Simulation summary

Task: estimate the r2SCAN meta-GGA result for Pd2Au2Zn7 [C2/m].
Answer: ω_p 6.24 eV, root mean square (RMS) electron velocity on the Fermi surface 9.34 ×10⁵ m/s, interconnect figure of merit ρλ 12.5 ×10⁻¹⁶ Ω m², ω_p,min 5.29 eV, maximum plasma frequency 7.31 eV and best-axis ρλ 9.47 ×10⁻¹⁶ Ω m²

Q: What does r2SCAN+U shifted to the HSE06 gap give for Ca2NiRhO6 [P21/c]?
A: The refractive index n (λ → ∞) is 3.40, the clamped-ion dielectric permittivity ε(∞) is 11.5, the real refractive index (589 nm) is 2.81, the double refraction at long wavelengths is 0.174, the birefringence value (Δn) at λ = 589 nm is 0.354 and the threshold energy for direct absorption of 1 per micrometer is 1.12 eV.

Q: What does r2SCAN meta-GGA give for La3Mg3IrAu2 [P-62m]?
A: The DOS at the Fermi level is 0.79 per eV per atom.

Task: estimate the r2SCAN meta-GGA result for Y6SbAs2P3 [C2/m].
Answer: ε_2 at 0.5 eV excluding the intraband (Drude) term 3.1, ε_2 at 0.75 eV excluding the intraband (Drude) term 1.7, ε_2 at 1 eV excluding the intraband (Drude) term 7.3, ε_2 at 1.25 eV excluding the intraband (Drude) term 11, ε_2 at 1.5 eV excluding the intraband (Drude) term 12 and ε_2 at 2 eV excluding the intraband (Drude) term 9.8

Q: What does r2SCAN meta-GGA give for Cs3CaHg2F9 [P-3m1]?
A: The nearest-neighbour bond length d(Ca–F) is 2.24 Å, the nearest-neighbour bond length d(Hg–F) is 2.30 Å and the nearest-neighbour bond length d(Cs–F) is 3.19 Å.

Task: estimate the r2SCAN+rVV10 result for Na2PbThSe4 [P2/m].
Answer: E_f -1.47 eV/atom

Task: estimate the r2SCAN meta-GGA result for Ta2CoIrSn2 [Pm].
Answer: bulk modulus B 187 GPa

Q: What does r2SCAN+U give for FeAlW2O8 [P-1]?
A: The bulk modulus B is 224 GPa.

Task: estimate the r2SCAN+rVV10 shifted to the HSE06 gap result for C6H6S6 [P21/c].
Answer: threshold energy for direct absorption of 1 per micrometer 3.34 eV, calculated absorption onset energy minus bandgap 0.00 eV, threshold energy for direct absorption of 10 per micrometer 3.83 eV, direct contribution to the absorption coefficient at 589 nm 0.00 per μm and ideal solar cell efficiency for a 0.5 μm thick absorber with direct absorption only 2.0 %

Q: What does r2SCAN meta-GGA give for RbBSe3 [P21/c]?
A: The r2SCAN band gap before spin-orbit correction is 1.86 eV.

Task: estimate the r2SCAN+U+rVV10 result for Cs3FeBr5 [I4/mcm].
Answer: electron effective mass along c 9.6 m₀

Task: estimate the r2SCAN meta-GGA result for Mg2ScNbO6 [R3].
Answer: occupation n_3d per Sc atom 1.2, occupied Sc 3d band centre relative to the VBM -2.28 eV, occupation n_4d per Nb atom 2.5, occupied Nb 4d band centre relative to the VBM -3.48 eV, occupation n_2p per O atom 5.1 and occupied O 2p band centre relative to the VBM -1.81 eV

Q: What does r2SCAN meta-GGA give for MnFe5Pt6 [Cmmm]?
A: The Bader partial charge averaged over Mn sites is 0.98 e, the Bader partial charge averaged over Fe sites is 0.79 e and the Bader partial charge averaged over Pt sites is -0.82 e.

Q: What does r2SCAN meta-GGA give for Mg3Ag2Al [P4/mmm]?
A: The cell volume per atom is 18.3 A^3/atom.

Q: What does r2SCAN meta-GGA give for WFe2Ni [I-4m2]?
A: The reflectivity (450 nm) is 60 %, the reflectivity (550 nm) is 56 %, the reflectivity (633 nm) is 56 % and the reflectivity (650 nm) is 56 %.

Q: What does r2SCAN meta-GGA give for BaCuAl [P213]?
A: The shear modulus is 19.5 GPa, the Young's modulus is 50.6 GPa, the Poisson's ratio ν is 0.30, the ρ_calc is 4.73 g/cm3, the bulk modulus B is 42.4 GPa and the universal elastic anisotropy (A_U) is 0.02.

Q: What does r2SCAN+U give for NaFeMo2O8 [C2/c]?
A: The ΔE_hull is 2 meV atom⁻¹ and the ρ_calc is 3.73 g/cm3.

Q: What does r2SCAN+rVV10 give for SrPb2Br6 [R-3m]?
A: The E_f is -1.46 eV/atom.

Q: What does r2SCAN+rVV10 shifted to the HSE06 gap give for RaSe2 [C2/c]?
A: The calculated absorption onset energy minus bandgap is 0.25 eV, the threshold energy for direct absorption of 10 per micrometer is 2.27 eV, the direct contribution to the absorption coefficient at 589 nm is 1.7 per μm and the ideal solar cell efficiency for a 0.5 μm thick absorber with direct absorption only is 19.1 %.

Q: What does r2SCAN meta-GGA give for Cu2ZnSiSe2S2 [C2]?
A: The second-order elastic constant C46 is 0.7 GPa.

Q: What does HSE06 hybrid DFT give for C15H14N2O2 [P-1]?
A: The calculated VBM–CBM gap is 4.43 eV.

Task: estimate the r2SCAN meta-GGA result for La2PdCu3Sb4 [P-4m2].
Answer: magnitude of C_Q(Pd) 24.8 MHz and highest zero-field quadrupole resonance frequency of the Pd nuclei 7.44 MHz

Task: estimate the r2SCAN meta-GGA result for Li5Pt2Si [P-4m2].
Answer: nearest-neighbour bond length d(Li–Pt) 2.47 Å, nearest-neighbour bond length d(Pt–Si) 2.47 Å and nearest-neighbour Li–Li distance 2.54 Å

Q: What does HSE06 hybrid DFT give for C8H6Br2CuN2 [C2/m]?
A: The magnitude of the largest Cu magnetic moment within atomic spheres is 0.63 μB.